Formula	Space group	System	experiment	Functional	Remark	Enthalpy of formation [eV atom⁻¹]
Al3AsS3	R3m	-	-	PET-OMat-S (machine-learned potential)	-	-0.09
Ta2O5	Pmmn	-	Ta2O5 (phase not stated): formation enthalpy = -489 kcal/mol (298 K)	SevenNet-l3i5+D3(BJ) (machine-learned potential)	-	-2.82
rhombohedral Mo4 Te3	R-3m	-	-	LDA	-	0.47
K3BrI2	P4/mmm	-	-	PBEsol	-	-1.64
trigonal C5 Si1	P3m1	-	-	optB88-vdW	-	0.38
monoclinic Ge7 Ni7 Pt1 Si1	Cm	-	-	PBEsol	-	-0.41
rhombohedral ordered Ga0.5Al0.5Bi	R3m	-	-	PBE	-	0.04
rhombohedral C2 V1 Zr1	R-3m	-	-	PBEsol	doubtful: it includes the strain energy of another functional's geometry	-0.64
orthorhombic Ge2 Ta1 Ti1	Amm2	-	-	PBEsol	-	-0.37
cubic Ca1 Fe4 Ti1	F-43m	-	-	MACE-MPA-0 (machine-learned potential)	-	0.09
trigonal Cu2 Hf1 Mg1 O4	P-3m1	-	-	MACE-MPA-0 (machine-learned potential)	-	-1.94
Hg2Au2O5	P-3m1	-	-	SevenNet-0 (machine-learned potential)	doubtful: it includes the strain energy of another functional's geometry	0.05
hexagonal C2 Mo1	P63/mmc	-	-	PBEsol	-	0.90
trigonal Ta1 Te4 W1	P-3m1	-	-	PW91	doubtful: it includes the strain energy of another functional's geometry	-0.20
tetragonal O1 S1 Sr2	P4/mmm	-	-	PBEsol	-	-2.28
ordered As2S1.5Se1.5	-	2D sheet	-	PBE+D3	doubtful: it includes the strain energy of another functional's geometry	-0.07